Calculated properties

| compound | case | functional | length of the new Si-Cl bond in the product (shorter of two) [Å] | length of the new Si-Cl bond in the product (longer of two) [Å] |
|---|---|---|---|---|
| (2×1)-reconstructed Si(100) carrying one Cl on every dimer atom | etch step (*Si)2(*SiCl)SiCl + Cl2(g) → (*Si)2SiCl2 + *SiCl2 (Cl2 breaking the Si-Si dimer bond), 1.18 nm² cell | r²SCAN+rVV10 | 2.11 | 2.11 |